Simulation summary

α-cristobalite SiO2 [P41212] by SCAN (remark: doubtful: it includes the strain energy of another functional's geometry) -> relative total energy (P1 phase taken as zero) -41.46 meV per atom